First-principles data

We ran r2SCAN on HSE06 geometries on antisite silicon on the nitrogen sublattice in β-N4Si3 (charge +2, spin 1/2, on the N site with 3 Si at a mean 1.73 Å, about C1 symmetry, nucleus: N with 3 Si at 1.68 to 1.75 Å, 3.03 Å from the atom with the most spin) and found that its ¹⁴N NQCC is -1.61 MHz and its Voronoi spin population of the atom is 0.095 electrons.